Compound	Symmetry	Theory	Remark	ΔH_mix relative to PbSnSe2 (R3m) and PbSnS2 (R3m) [meV atom⁻¹]
Pb3Sn3Se4S2	P1	PBE0	doubtful: it includes the strain energy of another functional's geometry	3.141